Computed values

compound	space group	system	theory	remark	step dipole moment per period (positive if it lowers the work function) [D]
NiSi2	-	close-packed B-type step (triangular microfacet) on the (111) surface, fluorite structure, unreconstructed, terrace ending in a whole Si-Ni-Si layer, one layer high, from the vicinal (221) surface with terraces 11.0 Å wide, second lowest-energy edge termination in PBEsol at midway chemical potentials, whose least coordinated atom is Ni with 4 neighbours, with 1 fewer Si atom per period than the crystal and its terraces would have	r²SCAN+rVV10 on rescaled PBEsol geometries	rough, as it depends on the slab's thickness; such dipoles came out smaller than the few measured ones	-0.120
NiAl	Pm-3m	step along [011] on the Al-terminated (100) surface, unreconstructed, one layer high, from the vicinal (5 -1 1) surface with terraces 10.1 Å wide, third lowest-energy edge termination in PBEsol at midway chemical potentials, whose least coordinated atom is Al with 4 neighbours, with 1 more Al atom per period than the crystal and its terraces would have	LDA on rescaled PBEsol geometries	such dipoles came out smaller than the few measured ones	-0.185
Mo	Im-3m	step edge parallel to [1-10] between (110) terraces, obtained from the unreconstructed stepped (3 3 -2) surface with single-layer steps and 4.7 Å terraces	RPBE on rescaled PBEsol geometries	such dipoles came out smaller than the few measured ones	0.357